| Formula | Case | Theory | Net Bader charge on the adsorbate's original atoms [e] | Work function change on adsorption [eV] |
|---|---|---|---|---|
| Ru(0001) with adsorbed GeH4 and no other surface species or termination layer | coverage 0.99 per nm², reacted: split into GeH (on Ru) and 3 × H (on Ru), 3 Ge-H bonds opened | r2SCAN+rVV10 | -0.59 | -0.24 |